Computed values

## dissociation of adsorbed BH3 into BH2* and H* on Rh(211) bearing 1.7 hexafluoroacetylacetonate per nm², 1.78 nm² cell, hfac: hexafluoroacetylacetonate
harmonic transition-state theory on r2SCAN+rVV10//rev-vdW-DF2 results
remark: the same calculation in rev-vdW-DF2 missed its lab check on clean surfaces' barriers; the layer has a lower arrangement that the search missed; the search may have missed a lower arrangement of the layer; any barrier to entering the layer is left out; the slab's lower magnetic state isn't used
log10 of the reactive sticking probability at 300 °C, assuming no blocking by the layer: 0.0

## the reaction HCHO* → HCO* + H* on Ru(0001) precovered with 0.6 cymene per nm², 1.59 nm² cell, cymene: p-cymene
harmonic transition-state theory on r2SCAN+rVV10//rev-vdW-DF2 results
remark: the same calculation in rev-vdW-DF2 missed its lab check on clean surfaces' barriers; any barrier to entering the layer is left out
log10 of the reactive sticking probability at 300 °C, assuming no blocking by the layer: 0.0